Computed values

[PET-OMAD-S (machine-learned potential)] BaPdRhGe2 (space group I-4m2), neutral H interstitial, 25-atom cell, from the pure elements (remark: doubtful: it relaxed to a cell whose proportions differ from the given one's by over 8%): defect formation energy = 0.14 eV
[HSE] scandium monotelluride (ScTe) (space group P4/nmm), neutral tellurium-on-scandium antisite defect, 32-atom cell, Sc-rich (remark: doubtful: it includes the strain energy of another functional's geometry): defect formation energy = 3.42 eV
[PET-MAD-S 1.6+D3(BJ) (machine-learned potential)] SnPt3S4Se4 (space group Cm), neutral Se vacancy (site 4 of 4), 36-atom cell, from the pure elements: defect formation energy = 2.71 eV
[GGA-PBEsol] ordered InP₀.₅As₀.₅ (space group Cm), neutral arsenic-on-phosphorus antisite defect (site 1 of 2), 32-atom cell, from the pure elements: defect formation energy = 0.04 eV
[r²SCAN] Nb₂PtGa₃ (space group P6₃/mmc), neutral niobium vacancy defect, 36-atom cell, from the pure elements: defect formation energy = 2.78 eV
[HSE] Hf4ZrSTe9, neutral Te vacancy (site 7 of 9) in a sheet, 30-atom cell, from the pure elements (remark: doubtful: it includes the strain energy of another functional's geometry): defect formation energy = 2.82 eV
[r²SCAN] Na₂FeSe₂ (space group Ibam), neutral selenium vacancy defect, 30-atom cell, from the pure elements (remark: not the ground state): defect formation energy = 3.63 eV
[WC] YZr₅N₆ (space group C2/m), neutral zirconium vacancy defect (site 2 of 3), 36-atom cell, from the pure elements (remark: doubtful: it includes the strain energy of another functional's geometry): defect formation energy = 3.70 eV